InGaZnO4 (amorphous, quench rate = 3 K/ps), O atom (of a hydroxyl; neighbours Ga at 1.86 Å (which has 4 O), Zn at 1.95 Å (2 O); H at 0.993 Å; 0.99 Å from the defect) at interstitial H (charge -1; as a hydroxyl; nearest metals Ga at 2.4 Å, Zn at 2.5 Å, Ga at 2.5 Å, Zn at 2.7 Å and Zn at 2.8 Å) / r²SCAN (remark: such values missed their lab check; a learned potential made the glass; it may ionize in a larger cell; metals trap two of the electrons, and in HSE06 such forms are almost never as stable as charge +1; includes a lasting rearrangement of the glass; the sign means little, as η is near 1) / quadrupole coupling C_Q of ¹⁷O -5.84 MHz / field-gradient asymmetry η 0.96